Computed values

Calculations on the (001) surface plane of Ga1 Nb1 (#141) (d_slab = 4.9 Å) with DFT-r2SCAN yield a mean distance to the nearest neighbour of 2.588 Å, a distance between the film's outermost nuclei of 2.385 Å and a shortest distance between two atoms of 2.588 Å. Calculations on a neutral missing titanium atom (site 2 of 2) in Ir1 O5 Ti2 (#12) (48-atom host supercell) with HSEsol yield a net spin moment of the cell of 2 μB and a largest spin moment on one atom of 0.640 μB.